r²SCAN run on La2Zn7Ge (P-4m2, no. 115) finished: lightness in the CIE L*a*b* color space = 80, CIELAB a* = 0.00, CIE b* = 1, CIE 1976 a,b chroma = 1
r²SCAN run on MnCo5 (Cmmm, no. 65) finished: lightness in the CIE L*a*b* color space = 80, CIELAB a* = -2, CIE b* = -1, CIE 1976 a,b chroma = 2